| Formula | Functional | Remark | Result |
|---|---|---|---|
| MoOF$_3$* dissociation to MoOF$_2$* + F* at the (321) surface of molybdenum | harmonic transition-state theory on r²SCAN+rVV10//rev-vdW-DF2 | the same calculation in rev-vdW-DF2 missed its lab check on barriers | log10 of the forward rate constant in s⁻¹ (200 °C) 12.5; log10 of the forward rate constant in s⁻¹ (300 °C) 12.6; log10 of the forward rate constant in s⁻¹ (400 °C) 12.6; log10 of the backward rate constant in s⁻¹ (300 °C, per site at unit coverages) 5.6 |
| the reaction RuF5* + Si* → RuF4* + SiF* on Ru(0001) | harmonic transition-state theory on r²SCAN+rVV10//rev-vdW-DF2 | the same calculation in rev-vdW-DF2 missed its lab check on barriers | log10 of the forward rate constant in s⁻¹ (200 °C, per site at unit coverages) 6.1; log10 of the forward rate constant in s⁻¹ (300 °C, per site at unit coverages) 7.3; log10 of the forward rate constant in s⁻¹ (400 °C, per site at unit coverages) 8.2; log10 of the backward rate constant in s⁻¹ (300 °C, per site at unit coverages) -7.7 |